## InP(001) with a NbGe<sub>2</sub> overlayer
DFT-r2SCAN results
γ<sub>int</sub>: 1.04 J m⁻²

## α-Ga<sub>2</sub>O<sub>3</sub>(0001) with an YNi overlayer
DFT-r2SCAN results
γ<sub>int</sub>: -5.08 J m⁻²

## NbPd3 on H-terminated diamond(001)
DFT-r2SCAN results
γ<sub>int</sub>: 1.86 J m⁻²

## AlGaN<sub>2</sub>(10-10) with a MoNi<sub>3</sub> overlayer
DFT-r2SCAN results
γ<sub>int</sub>: 1.97 J m⁻²

## Mo2B on GaAs(001)
DFT-r2SCAN results
γ<sub>int</sub>: 1.60 J m⁻²

## Si(111) with a LuSi overlayer, with interfacial Ga
DFT-r2SCAN results
γ<sub>int</sub>: 0.86 J m⁻²

## 4H-SiC(0001) with a PtSn overlayer
DFT-r2SCAN results
γ<sub>int</sub>: 1.34 J m⁻²

## ScB2 on GaN(10-10)
DFT-r2SCAN results
γ<sub>int</sub>: 0.24 J m⁻²

## 4H-SiC(0001) with a ZrOs<sub>2</sub> overlayer
DFT-r2SCAN results
γ<sub>int</sub>: 1.19 J m⁻²

## CuAl2 on 3C-SiC(001)
DFT-r2SCAN results
γ<sub>int</sub>: 1.92 J m⁻²

## AlN(000-1) with a TaB<sub>2</sub> overlayer
DFT-r2SCAN results
γ<sub>int</sub>: 1.53 J m⁻²

## Si(110) with a CoSi<sub>2</sub> overlayer, with interfacial Sb
DFT-r2SCAN results
γ<sub>int</sub>: 1.22 J m⁻²